[HSE06-D3(BJ)//r2SCAN+rVV10] hydroxylated α-cristobalite SiO₂(101) (single silanols, 4.9 OH/nm²), reaction O-AlMeCl* + H2O → O-AlMe(OH)* + HCl (co-reactant's ligand exchange; following O-H* + AlMe2Cl → O-AlMeCl* + CH4; the grafted Al is bonded to one O and one OH of the surface), 1.63 nm² supercell (remark: r2SCAN+rVV10 missed its lab check on barriers; a higher saddle may lie on the way): E_a (from the adsorbed state) = 1.37 eV, transition-state energy relative to the separated reactants = 0.26 eV, E_b,rev from an intermediate state = 0.38 eV